DFT results

crystal  space group  method  remark  mixing energy relative to SrPdO3 and SrPtO3 in the P6322 structure [meV atom⁻¹]
Sr2PdPtO6  P312  LDA  doubtful: it includes the strain energy of another functional's geometry  -1.402